DFT results

Task: estimate the r2SCAN meta-GGA result for MnNiAs2 (Pmn21, no. 31).
Answer: bulk modulus under hydrostatic loading 71.3 GPa and universal elastic anisotropy index 0.94